Computed values

ordered Cd0.2Mg0.8S (No. 160)
functional: DFT (PBEsol)
hole effective mass (harmonic mean over directions): 0.598 m0

Sn2Si3O10 (C2)
functional: rigid-ion Morse (force field)
G_VRH: 16.69 GPa
VRH-averaged elastic modulus E: 45.10 GPa
νH: 0.351
longitudinal wave velocity of the polycrystalline aggregate: 6.132 km s⁻¹
aggregate shear-wave velocity VS: 2.938 km s⁻¹
Debye temperature from elastic wave velocities: 325.5 K